Computed values

| compound | system | theory | shortest distance from the molecule's Si to an inhibitor's H [angstrom] | precursor Si height relative to the top of the undisturbed layer (highest heavy atom) [angstrom] | sum of the Bader net atomic charges over the adsorbed molecule [e] |
|---|---|---|---|---|---|
| clean Cu(111) | SiH3(NSi2H6) adsorbed on a full inhibitor layer of butanethiol (bound by BuSH → C4H9S* + ½ H2; 6.1 per nm²), 1.48 nm² cell | r²SCAN+rVV10 | 2.99 | 3.5 | 0.01 |
| clean Ru(0001) | tris(dimethylamino)silane adsorbed on a full inhibitor layer of butanethiol (bound by BuSH → C4H9S* + ½ H2; 5.7 per nm²), 1.57 nm² cell | r²SCAN+rVV10 | 3.08 | 3.4 | 0.01 |